Calculated properties

When the nickel interstitial in 4H-SiC (4H, q = +1, 1 unpaired spin(s)) is calculated with PBEsol (partly with r2SCAN force constants) + T-matrix (remark: not checked against measurements; the defect's scattering is probably a little low; a charged defect's resonance can depend on the cell's size; leaves out scattering by the defect's spin or reorientation; rough, as its electronic state depends on the k-points; sensitive to a small gap between the defect's levels), the lowest resonance frequency in phonon scattering from the phase shifts, including broad resonances is 4.0 THz. We ran HSE06 (partly with r2SCAN force constants) + T-matrix on Au on C's site in C in Fd-3m (neutral, 3 unpaired electrons) (remark: not checked against measurements; leaves out scattering by the defect's spin or reorientation; from a small supercell, whose images affect the defect strongly) and found that its lowest resonance frequency in phonon scattering from the phase shifts, including broad resonances is 4.6 THz.